r²SCAN run on Pd2CuZn3 (space group #123) finished: calculated band gap Eg = 0.00 eV
r²SCAN run on Zr4IrSi (space group P4/mcc) finished: average volume of zirconium atoms by Bader partitioning = 18.0 Å3, average volume of iridium atoms by Bader partitioning = 24.8 Å3, average volume of silicon atoms by Bader partitioning = 22.8 Å3
r²SCAN run on MgTiIr4Zn2 (space group #123) finished: bare intraband plasma frequency ħω_p = 5.58 eV, lowest plasmon excitation energy = 16.97 eV, solar absorptance at zero transmittance = 43 %, visible transmittance T_vis at a film thickness of 10 nm = 19 %, hyperbolic bandwidth = 0.00 eV, mean imaginary part of the interband dielectric function from 800 to 2500 nm = 22
r²SCAN+rVV10 run on AgPd2Br6 (space group #15) finished: calculated Eg^dir = 0.23 eV
r²SCAN run on NaMnS2 (space group Pmn21) finished: hole effective mass along c = 0.51 m_e, a-axis hole effective mass = 1.6 m_e, m*h,b = 18 m_e
r²SCAN+rVV10 run on PdTe2 (space group Pnnm) finished: E_f = -0.29 eV atom⁻¹ [observed: PdTe2 (P-3m1): formation enthalpy = -75.75 kJ/mol (298.15 K, solution calorimetry)]
r²SCAN run on Ce2Ir3Be (space group R-3m) finished: Ce 5d orbital occupancy per atom = 2.5, cerium 5d band centre (filled states only, Fermi level at zero) = -3.12 eV, Ce 4f orbital occupancy per atom = 1.1, cerium 4f band centre (filled states only, Fermi level at zero) = -1.11 eV, Ir 5d orbital occupancy per atom = 7.8, iridium 5d band centre (filled states only, Fermi level at zero) = -2.96 eV
r²SCAN run on GeOSe (space group Cc) finished: b-axis electron effective mass = 0.42 m_e, effective electron mass at 11° to the c direction = 0.44 m_e, mn* at 11° to the bc-plane normal = 0.55 m_e